Simulation summary

Compound & Space group & Case & Functional & Remark & Result \\
\hline
Ba1 Ga1 H1 Sn1 & P3m1, #156 & hole self-trapping & r2SCAN meta-GGA & no self-trapped carrier was found & trapping energy 0.00 eV \\
monoclinic SrAl$_2$O$_4$ & - & self-trapped electron polaron & r2SCAN meta-GGA & no self-trapped carrier was found & trapping energy 0.00 eV \\
ZnC$_6$H$_2$O$_4$N$_2$·2H$_2$O & P-1, #2 & self-trapped electron polaron & r2SCAN+rVV10 & - & trapping energy 0.36 eV; level below conduction band 1.27 eV; distortion energy 0.91 eV; hopping barrier 0.14 eV \\
P6 Sb4 Se18 & P2$_1$/c, #14 & hole self-trapping & r2SCAN+rVV10 & no self-trapped carrier was found & trapping energy 0.00 eV \\
Cd2 O3 Zn1 & Imm2, #44 & self-trapped electron polaron & r2SCAN meta-GGA & no self-trapped carrier was found & trapping energy 0.00 eV \\
O6 W1 Y2 & P2$_1$2$_1$2$_1$, #19 & hole self-trapping & r2SCAN meta-GGA & - & trapping energy 1.03 eV; level above valence band 2.38 eV; distortion energy 1.35 eV; hopping barrier 0.34 eV \\
BaGeSi3O9 & P-6c2 & self-trapped electron & r2SCAN meta-GGA & - & trapping energy 0.18 eV; level below conduction band 2.04 eV; distortion energy 1.86 eV \\
Al2 Mo1 O6 & P4$_2$/mnm, #136 & self-trapped electron polaron & r2SCAN meta-GGA & - & trapping energy 0.27 eV; level below conduction band 1.01 eV; distortion energy 0.74 eV; hopping barrier 0.21 eV \\